Computed values

DFT-PBEsol predicts that a 2D sheet of Al1 H1 O2 (+1.2% in-plane uniaxial strain perpendicular to the shortest lattice vector) has a CBM depth below vacuum of 1.40 eV.